Simulation summary

Compound & Symmetry & Method & Result \\
\hline
Pb$_{3}$GeO$_{8}$ & Immm, #71 & Boltzmann equation in r2SCAN & wave-like tunneling fraction of the lattice thermal conductivity at room temperature from the Boltzmann transport equation with r2SCAN 6.33 %; average phonon broadening relative to mode frequency at room temperature from the BTE with the r2SCAN functional 3.06 % \\
AgIn$_{2}$AsTe$_{2}$ & I-4m2, #119 & Boltzmann equation in r2SCAN+rVV10 & wave-like tunneling fraction of the lattice thermal conductivity at room temperature from the Boltzmann transport equation with r2SCAN 4.21 %; κ$_{lat}$ anisotropy (most conductive over least conductive direction) at room temperature in r2SCAN with a dispersion correction 1.8; vdW-corrected r2SCAN phonon thermal conductivity κ$_{ph}$ in the direction of poorest heat conduction at room temperature 1.28 W/(m K); mean phonon Γ/ω (r2SCAN+vdW, 300 K) 4.7 %; BTE-calculated mean phonon thermal conductivity κ$_{ph}$ at room temperature using the r²SCAN functional 1.97 W/(m K) \\
PtSnSe & P2$_{1}$3, #198 & Boltzmann equation in r2SCAN & wave-like tunneling fraction of the lattice thermal conductivity at room temperature from the Boltzmann transport equation with r2SCAN 0.86 %; anisotropy factor κ$_{lat}$(max)/κ$_{lat}$(min) at room temperature from the BTE with the r2SCAN meta-GGA 1.00; r2SCAN BTE phonon thermal conductivity κ$_{ph}$ in the direction of poorest heat conduction at room temperature 10.08 W/(m K); average phonon broadening relative to mode frequency at room temperature from the BTE with the r2SCAN functional 0.44 %; BTE-calculated mean phonon thermal conductivity κ$_{ph}$ at room temperature using the r²SCAN functional 10.08 W/(m K) \\
DyKTe2 & R-3m & Boltzmann equation in r2SCAN & wave-like tunneling fraction of the lattice thermal conductivity at room temperature from the Boltzmann transport equation with r2SCAN 3.16 %; anisotropy factor κ$_{lat}$(max)/κ$_{lat}$(min) at room temperature from the BTE with the r2SCAN meta-GGA 2.07; r2SCAN BTE phonon thermal conductivity κ$_{ph}$ in the direction of poorest heat conduction at room temperature 1.57 W/(m K); average phonon broadening relative to mode frequency at room temperature from the BTE with the r2SCAN functional 1.50 %; BTE-calculated mean phonon thermal conductivity κ$_{ph}$ at room temperature using the r²SCAN functional 2.69 W/(m K); direction-averaged κ$_{L}$ (r2SCAN, 300 K, 20 nm grains) 1.51 W/(m K) \\
NaAsTeO$_{6}$ & P-31c, #163 & Boltzmann equation in r2SCAN & wave-like tunneling fraction of the lattice thermal conductivity at room temperature from the Boltzmann transport equation with r2SCAN 1.94 %; anisotropy factor κ$_{lat}$(max)/κ$_{lat}$(min) at room temperature from the BTE with the r2SCAN meta-GGA 12.46; r2SCAN BTE phonon thermal conductivity κ$_{ph}$ in the direction of poorest heat conduction at room temperature 1.52 W/(m K); mean fractional phonon linewidth ⟨Γ/ω⟩ at room temperature from r²SCAN 1.4 %; Tr(κ$_{L}$)/3 (r2SCAN, T = 300 K) 13.1 W/(m K) \\
Gd$_{2}$Cl$_{3}$ (gadolinium sesquichloride) & C2/m, #12 & Boltzmann equation in r2SCAN & wave-like tunneling fraction of the lattice thermal conductivity at room temperature from the Boltzmann transport equation with r2SCAN 3.12 %; mean fractional phonon linewidth ⟨Γ/ω⟩ at room temperature from r²SCAN 1.4 % \\
Mg$_{2}$ZnO$_{3}$ & P-3m1, #164 & Boltzmann equation in r2SCAN & wave-like tunneling fraction of the lattice thermal conductivity at room temperature from the Boltzmann transport equation with r2SCAN 3.96 %; anisotropy factor κ$_{lat}$(max)/κ$_{lat}$(min) at room temperature from the BTE with the r2SCAN meta-GGA 1.59; r2SCAN BTE phonon thermal conductivity κ$_{ph}$ in the direction of poorest heat conduction at room temperature 9.01 W/(m K); average phonon broadening relative to mode frequency at room temperature from the BTE with the r2SCAN functional 1.92 %; BTE-calculated mean phonon thermal conductivity κ$_{ph}$ at room temperature using the r²SCAN functional 12.54 W/(m K) \\
Ga2SiTe & I-42d & Boltzmann equation in r2SCAN & wave-like tunneling fraction of the lattice thermal conductivity at room temperature from the Boltzmann transport equation with r2SCAN 0.99 %; ratio of the largest to the smallest principal lattice thermal conductivity at room temperature calculated with r2SCAN 1.13; minimum over directions of the r2SCAN lattice thermal conductivity (LTC) at room temperature 10.87 W/(m K); mean fractional phonon linewidth ⟨Γ/ω⟩ at room temperature from r²SCAN 0.6 %; BTE-calculated mean phonon thermal conductivity κ$_{ph}$ at room temperature using the r²SCAN functional 11.78 W/(m K) \\
CaIn$_{10}$O$_{16}$ & R3m, #160 & Boltzmann equation in r2SCAN & wave-like tunneling fraction of the lattice thermal conductivity at room temperature from the Boltzmann transport equation with r2SCAN 9.67 %; anisotropy factor κ$_{lat}$(max)/κ$_{lat}$(min) at room temperature from the BTE with the r2SCAN meta-GGA 1.10; r2SCAN BTE phonon thermal conductivity κ$_{ph}$ in the direction of poorest heat conduction at room temperature 5.32 W/(m K); average phonon broadening relative to mode frequency at room temperature from the BTE with the r2SCAN functional 1.76 %; Tr(κ$_{L}$)/3 (r2SCAN, T = 300 K) 5.68 W/(m K) \\
hexagonal strontium aluminate & P6$_{3}$, #173 & Boltzmann equation in r2SCAN & wave-like tunneling fraction of the lattice thermal conductivity at room temperature from the Boltzmann transport equation with r2SCAN 49.36 %; ratio of the largest to the smallest principal lattice thermal conductivity at room temperature calculated with r2SCAN 1.42; minimum over directions of the r2SCAN lattice thermal conductivity (LTC) at room temperature 1.40 W/(m K); mean fractional phonon linewidth ⟨Γ/ω⟩ at room temperature from r²SCAN 3.4 %; BTE-calculated mean phonon thermal conductivity κ$_{ph}$ at room temperature using the r²SCAN functional 1.60 W/(m K) \\
Hg2ZnSe3 & Cc & Boltzmann equation in r2SCAN & wave-like tunneling fraction of the lattice thermal conductivity at room temperature from the Boltzmann transport equation with r2SCAN 22.31 %; average phonon broadening relative to mode frequency at room temperature from the BTE with the r2SCAN functional 7.08 % \\
Na2PtSe2 & Cmc21 & Boltzmann equation in r2SCAN+rVV10 & wave-like tunneling fraction of the lattice thermal conductivity at room temperature from the Boltzmann transport equation with r2SCAN 6.70 %; anisotropy factor κ$_{lat}$(max)/κ$_{lat}$(min) at room temperature from the BTE with the r2SCAN meta-GGA 5.93; r2SCAN BTE phonon thermal conductivity κ$_{ph}$ in the direction of poorest heat conduction at room temperature 0.82 W/(m K); average phonon broadening relative to mode frequency at room temperature from the BTE with the r2SCAN functional 3.54 %; direction-averaged lattice thermal conductivity κ$_{L}$ at room temperature from dispersion-corrected r2SCAN 2.2 W/(m K) \\